Calculated properties

r2SCAN gives SrAg4Ge2 in Cmmm a stiffness matrix element C11 of 118 GPa, a stiffness matrix element C12 of 65.4 GPa, a stiffness matrix element C13 of 30.8 GPa, a stiffness matrix element C22 of 108 GPa, a stiffness matrix element C23 of 65.5 GPa and a stiffness matrix element C33 of 117 GPa.

r2SCAN+rVV10 gives BiTm2Na3Se6 in No. 12 an effective mass of electrons of 0.74 m_e.

r2SCAN predicts that BaGeN2 in No. 64 has an effective mass of electrons of 0.36 m_e.

r2SCAN gives Rh6RuNi in No. 123 a nearest-neighbour bond length d(Ni–Rh) of 2.66 Å, a nearest-neighbour Rh–Rh distance of 2.66 Å and a nearest-neighbour bond length d(Ru–Rh) of 2.66 Å.

r2SCAN+rVV10 gives Hg2CdF8 in P-1 a valence-band density-of-states effective mass of 9.8 m_e, an effective valence band density of states (300 K) of 7.7e+20 per cm³ and a VB1–VB2 splitting in the spin channel of the VBM of 0.08 eV.

r2SCAN gives Pd3Pt3In in P63/m a 5p-projected electron count per In site in the occupied bands of 2.1 and a DOS-weighted average of E − E_F over occupied In 5p states of -4.24 eV.

r2SCAN with spin–orbit coupling gives HfBiBaNaO6 in No. 216 a spin splitting of the valence band of 0.00 meV and a spin splitting of the conduction band of 0.00 meV.

r2SCAN+rVV10 gives Bi2Sn2RbCs in No. 156 a computed band gap E_g of 0.2 eV.